Simulation summary

At the PBE level, AlInN₂ (space group #8) shows a volume of 13.1 Å³ per atom.